Simulation summary

With PBE0-D3(BJ), we obtain for the gas-phase reaction ZnCl(NHiPr) → ZnCl + NHiPr a R(Zn-N_LG) in the reactant, LG = leaving group of 1.800 Å, a sum of Wiberg-Mayer bond orders to the leaving ligand of 0.58, a relaxed force constant of the bond that breaks of 299 N/m, a QTAIM charge of the leaving ligand in the reactant of -0.48 e and an electronic dissociation energy with fragments kept at their geometries in the reactant of 317 kJ/mol.

Calculations on the gas-phase reaction Zn(NEtMe)2 → Zn(NEtMe) + NEtMe with PBE0-D3(BJ) yield a R(Zn-N_LG) in the reactant, LG = leaving group of 1.795 Å, a sum of Wiberg-Mayer bond orders to the leaving ligand of 0.53, a relaxed force constant of the bond that breaks of 357 N/m, a QTAIM charge of the leaving ligand in the reactant of -0.53 e and an electronic dissociation energy with fragments kept at their geometries in the reactant of 298 kJ/mol.